Computed values

Q: What does r2SCAN give for Sb_Sn-doped Zn2SnO4 (P4122) at 6.25% Sn-site occupancy, 7.7×10²⁰ cm⁻³ (regularly spaced neutral dopants, constrained to the pristine r2SCAN cell, no SO coupling) (remark: not checked against measurements)?
A: The doping shift ΔE_v of the lowest-energy component of the split VB edge is -0.238 eV, the spectral weight carried by the lowest component of the split valence band maximum is 9 %, the shift of the second-lowest VBM sublevel (doped − undoped) is -0.010 eV and the spectral weight of the second-lowest VBM-derived level is 90 %.

Q: What does rev-vdW-DF2 give for the reaction HF* + O* → OH* + F* on Ir(100) (remark: not checked against measurements)?
A: The reaction energy for separately adsorbed reactants and products is -0.49 eV.

Task: estimate the HSE06 on r2SCAN geometries result for an O atom (of a hydroxyl; neighbours Zn at 2.06 Å (which has 4 O), Zn at 2.07 Å (4 O), In at 2.27 Å (5 O); H at 0.967 Å; 0.97 Å from the defect) at an O vacancy holding two H (charge +2; as one H on metal and a hydroxyl; the missing O was bonded to 3 In and 1 Zn; nearest metals In at 2.1 Å, In at 2.1 Å, Zn at 2.5 Å, In at 2.6 Å and Zn at 3.2 Å) in amorphous oxide with a metal composition of In:Ga:Zn = 2:1:3 (remark: such values missed their lab check; a learned potential made the glass).
Answer: oxygen-17 quadrupolar coupling C_Q -7.19 MHz and quadrupole asymmetry parameter η 0.16

Q: What does HSE06 give for Mg-substituted polar orthorhombic ZrO2 with Mg on 3.12% of cation sites, having compensating vacancies on 1.56% and uncompensated vacancies on 3.12% of its O sites (stress-free, one Zr31MgO61 SQS, monodomain, 1 = long axis, 3 = polarization direction with fluorite as the nonpolar reference) (remark: not checked against measurements)?
A: The piezoelectric tensor component e31 is -0.83 C/m2, the piezoelectric tensor component e32 is -1.15 C/m2, the piezoelectric tensor component e15 is 0.00 C/m2 and the piezoelectric tensor component e24 is 0.91 C/m2.